van der Waals heterostructure of monolayer SnS2 on polar monolayer Ga2Se3 (α-In2Se3 structure), 1×1 SnS2 on the octahedral side of a 1×1 polar layer, the latter strained to match with its dipole pointing away from the interface / r2SCAN+rVV10 (remark: not checked against measurements) / electrostatic potential offset of the upper vacuum from the lower vacuum: -1.395 V
WS2 monolayer on a polar α-In2Se3 monolayer, √7×√7 on 2×2 cells, rotated by 19°, the polar layer strained to fit, the polar layer's dipole towards WS2, which lies on its fourfold side / rev-vdW-DF2 (remark: not checked against measurements) / electrostatic potential offset of the upper vacuum from the lower vacuum: 1.096 V
SnSe2 monolayer on a polar single-layer CuBiP2Se6 substrate, √3×√3 on 1×1, 30° twist, polar layer lattice-matched by strain, its polarization P directed toward SnSe2, contact at its Cu-side surface / HSE06-D3(BJ) on r2SCAN+rVV10 geometries (remark: not checked against measurements) / electrostatic potential offset of the upper vacuum from the lower vacuum: 0.179 V